crystal & symmetry & case & theory & remark & highest Γ-point phonon frequency [cm⁻¹] \\
\hline
BiPbO$_{2}$F & P2$_{1}$/m & - & r2SCAN & without LO-TO splitting & 484 \\
davemaoite (CaSiO$_{3}$) & Pm$\bar{3}$m & (110) plane strained biaxially by +4.5% & CHGNet 0.3.0+D3(BJ) (machine-learned potential) & without LO-TO splitting & 682 \\